Computed values

gaseous Se(NH2)(OtBu) (name: amido(tert-butoxo)selenium) was studied in binary-encounter-Bethe (BEB) theory on Hartree-Fock orbitals with an ωB97M-V threshold (remark: this method missed its lab check), where its peak total electron-impact ionization cross section equals 18.0 Å².